Computed values

Calculations on intermetallic Mg2YIn3 (Cmmm, no. 65) with PBEsol yield a heat of formation of -0.34 eV/atom.